{"formula": "hydrogen interstitial (H_i) in a-In-Ga-Zn-O with In:Ga:Zn = 2:3:1", "case": "averaged over sites", "xc": "HSE06", "remark": "a learned potential made the glass; not checked against measurements; leaves out levels buried in the valence band, so may be too shallow; some of its traps are shallow in r2SCAN, and may ionise in a larger cell", "filled Kohn-Sham defect level relative to the conduction band minimum (charge -1, as a hydroxyl beside two trapped electrons) [eV]": -1.01}
{"formula": "hydrogen interstitial (H_i) in a-In-Ga-Zn-O with In:Ga:Zn = 10:1:1", "case": "averaged over sites", "xc": "DD-PBE0", "remark": "a learned potential made the glass; not checked against measurements; leaves out levels buried in the valence band, so may be too shallow; some of its traps are shallow in r2SCAN, and may ionise in a larger cell", "filled Kohn-Sham defect level relative to the conduction band minimum (charge -1, as a hydroxyl beside two trapped electrons) [eV]": -1.18}
{"formula": "vacant O site in amorphous In–Ga oxide (In:Ga = 1:5)", "case": "averaged over sites", "xc": "r²SCAN", "remark": "a learned potential made the glass; probably too shallow; leaves out levels buried in the valence band, so may be too shallow", "EKS − E_CBM for the filled defect level, q = 0 [eV]": -1.33}
{"formula": "an O vacancy in amorphous InGaZnO4", "case": "mean over sites", "xc": "HISS", "remark": "a learned potential made the glass; leaves out levels buried in the valence band, so may be too shallow; some of its traps are shallow in r2SCAN, and may ionise in a larger cell", "EKS − E_CBM for the filled defect level, q = 0 [eV]": -1.77}
{"formula": "an O vacancy in amorphous In-Zn oxide (In:Zn = 1:5)", "case": "mean over sites", "xc": "HISS", "remark": "a learned potential made the glass; leaves out levels buried in the valence band, so may be too shallow; some of its traps are shallow in r2SCAN, and may ionise in a larger cell", "EKS − E_CBM for the filled defect level, q = 0 [eV]": -1.37}
{"formula": "oxygen vacancy (V_O) in a-Ga2O3", "case": "averaged over sites", "xc": "HISS", "remark": "a learned potential made the glass; leaves out levels buried in the valence band, so may be too shallow", "EKS − E_CBM for the filled defect level, q = 0 [eV]": -3.14}
{"formula": "O vacancy holding one H in amorphous Ga-Zn oxide (Ga:Zn = 1:1)", "case": "averaged over sites", "xc": "DD-PBE0", "remark": "a learned potential made the glass; not checked against measurements; leaves out levels buried in the valence band, so may be too shallow; some of its traps are shallow in r2SCAN, and may ionise in a larger cell", "EKS − E_CBM for the filled defect level, q = -1 [eV]": -2.72}
{"formula": "hydrogen interstitial (H_i) in a-In-Ga-Zn-O with In:Ga:Zn = 1:4:1", "case": "averaged over sites", "xc": "r²SCAN", "remark": "a learned potential made the glass; not checked against measurements; leaves out levels buried in the valence band, so may be too shallow; some of its traps are shallow in r2SCAN, and may ionise in a larger cell", "filled Kohn-Sham defect level relative to the conduction band minimum (charge -1, as a hydroxyl beside two trapped electrons) [eV]": -0.70}
{"formula": "one H substituting for O in amorphous In-Ga-Zn oxide (In:Ga:Zn = 1:3:6)", "case": "averaged over sites", "xc": "HSE06 (relaxed in HSE06)", "remark": "a learned potential made the glass; not checked against measurements; leaves out levels buried in the valence band, so may be too shallow; some of its traps are shallow in r2SCAN, and may ionise in a larger cell", "EKS − E_CBM for the filled defect level, q = -1 [eV]": -1.14}